Cl-covered monoclinic HfO2(-111), 9.2 Cl atoms/nm², reaction Hf* + 4 Cl* → Hf vacancy + HfCl4(g) at a top Hf atom (originally bonded to 4 O and 3 Cl), 1.31 nm² cell by r²SCAN+rVV10 (remark: not checked against measurements; includes the strain of a crowded layer; may include a rearrangement of the surface) => E_des(etch product) 1.51 eV
O(2×2)/Ru(0001) surface with hcp-site O at 1/4 ML coverage, surface O atom (bonded to 3 Ru, and to Ga of the adsorbate; level with the adsorbate-free surface's top heavy atom) beside intact adsorbed GaEt3, coverage 0.99 per nm² by RPBE ΔSCF on r²SCAN+rVV10 geometries (remark: its lab check passed, but had no case like this; at best metastable, as a reacted form is lower) => binding energy of the O 1s photoemission line (zero at the Fermi level, calibrated using one measured line) 530.59 eV